Computed values

hydrogenated amorphous silicon nitride (SiN:H) with 20% H (modelled as Si44N62H26), reaction Si-H + H2 → Si-H + H2 of one molecule with one Si-H bond, at one 1.47 Å bond picked as typical, with the attacked Si bonded to 1 H and 3 N, and the leaving H to 1 Si by r2SCAN+rVV10 (remark: the glass is a bond-switching model) => ZPE correction to the energy of the reactant complex (relative to the isolated molecule and pristine glass) 0.09 eV